Simulation summary

ZnGaInO4 (P2/m), Au replacing Ga (AuGa), ordered cations, spin moment of 1 μB in the +1 charge state and 0 μB in the 0 charge state | HSE06 + one-dimensional multiphonon theory (remark: other routes probably dominate; such values missed their lab check badly, and real capture can be far faster) | direct NMP hole capture cross section, 150 K, charge state 0 7.3e-18 cm² | direct NMP hole capture cross section, 450 K, charge state 0 3.3e-18 cm² | C_p (300 K, direct multiphonon capture, defect charge q = 0 before capture) 3.7e-11 cm³/s | activation energy of the hole capture cross section near 300 K for charge state 0 -0.02 eV
PdScSi (Pnma), relaxed using the r2SCAN functional, b the shortest axis and c the longest | HSE06 + Boltzmann transport with a constant mean free path (remark: not checked against measurements) | orbital contribution to the transverse MR ratio (3-axis avg., B·λ = 100 T·nm) 1.2 % | orbital contribution to the transverse MR ratio (3-axis avg., B·λ = 1000 T·nm) 40 % | longitudinal orbital MR ratio [ρ(B) − ρ(0)]/ρ(0) at Bℓ = 100 T nm, three-axis mean 0.66 % | longitudinal orbital MR ratio [ρ(B) − ρ(0)]/ρ(0) at Bℓ = 1000 T nm, three-axis mean 18 %
TiO2:Be (rutile, 1 Be_Ti + 1 V_O in 8 f.u.), most stable of the configurations considered, sp. gr. P1, a ≤ b (ideal rutile axes), single domain at 0 K, cell fixed at its stress-free shape and volume | r2SCAN+rVV10 with PBEsol's Born charges and ε∞ (remark: this method missed its lab check; the cell is polar, so this may be a frozen ferroelectric's response; undoped rutile TiO2 comes out much too soft) | isotropic average of the static dielectric tensor 48.7 | ε_s along a 45.0 | b-axis static k value 48.1 | c-axis static dielectric constant 53.0
cubic Y2O3 (Ia-3), interstitial W | DD-RSH-CAM (remark: a lower state may be missing; a further charge may be stable; this method missed its lab check) | highest thermodynamically stable charge state 6 e | q_min (lowest stable charge state) 0.00 e